Computed values

Task: estimate the BLYP result for cubic hafnium(IV) nitride (I-43d).
Answer: compression modulus 128 GPa
Experiment gives Hf3N4 (I-43d) a bulk modulus of 227 GPa (cubic (c-Hf3N4)).

Task: estimate the RPA result for monoclinic cesium dihydrogen phosphate (P2<sub>1</sub>/m) (r2SCAN-optimized structure) (remark: Reuss's bound; only a stand-in for this quantity).
Answer: compression modulus 24 GPa

Q: What does optB88-vdW give for C15 Cr<sub>2</sub>Zr?
A: The compression modulus is 184 GPa.
When it is measured, the bulk modulus is 162 GPa (C15).

Task: estimate the r²SCAN+D3 result for 1T-titanium diselenide.
Answer: compression modulus 38 GPa